Crystal	Symmetry	System	Method	Remark	ΔE_sub [eV]
ScZnGaO4	Imma	Cd substituting for Ga, 1 in 4	r²SCAN+rVV10	-	3.99
PtLa8Ge5	I-4	substitutional Al impurity at the Ge site (site 2 of 2), on 1 of 10 sublattice sites	r²SCAN	-	1.93
Ga4Zn3PtBa2	P-4m2	substitutional Ni impurity at the Pt site, on 1 of 4 sublattice sites	HSE06	-	1.48
AlGa3P4	C222_1	substitutional Pb impurity at the Al site, on 1 of 8 sublattice sites	HSE06	-	3.24
Sn5Cu6Au	Pm	substitutional In impurity at the Sn site (site 4 of 5), on 1 of 10 sublattice sites	PET-MAD-S 1.6 (machine-learned potential)	doubtful: it relaxed to a cell whose proportions differ from the given one's by over 8%	-0.14
LaMgNO	Pmc2_1	substitutional Au impurity at the Mg site, on 1 of 8 sublattice sites	r²SCAN	-	3.32
AlCuAu2Te4	I-42m	substitutional Sn impurity at the Cu site, on 1 of 4 sublattice sites	PBEsol	-	-0.03
3R-InAgO2	-	substitutional Se impurity at the In site, on 1 of 7 sublattice sites	rSCAN	doubtful: it includes the strain energy of another functional's geometry	5.05